DFT results

CCSD(T)//PBE0-D3(BJ) predicts that the gas-phase reaction V(nPr)Cl3 → VCl3 + nPr (remark: the program warned about an electronic state) has a bond dissociation enthalpy at 298 K of 203.4 kJ mol⁻¹.
PBE0-D3(BJ) gives the gas-phase reaction WO(NMe2)4 → WO(NMe2)3 + NMe2 (remark: not checked against measurements) a bond dissociation enthalpy at 298 K of 203.0 kJ mol⁻¹ and a reaction entropy change at 298 K, 1 bar of 206 J/(mol K).
ωB97M-V//PBE0-D3(BJ) predicts that the gas-phase reaction Pt(mmp)2 → Pt(mmp) + mmp (mmp: 1-methoxy-2-methyl-2-propoxo) (remark: not checked against measurements) has a bond dissociation enthalpy at 298 K of 409.6 kJ mol⁻¹, a ΔGr at 298 K and 1 bar of 336 kJ mol⁻¹, a ΔGr at 500 K and 1 bar of 284 kJ mol⁻¹ and a ΔGr at 700 K and 1 bar of 234 kJ mol⁻¹.
ωB97M-V//PBE0-D3(BJ) predicts that the gas-phase reaction AlEt2Cl → AlEt2 + Cl (remark: not checked against measurements) has a bond dissociation enthalpy at 298 K of 522.2 kJ mol⁻¹, a ΔGr at 298 K and 1 bar of 483 kJ mol⁻¹, a ΔGr at 500 K and 1 bar of 456 kJ mol⁻¹ and a ΔGr at 700 K and 1 bar of 428 kJ mol⁻¹.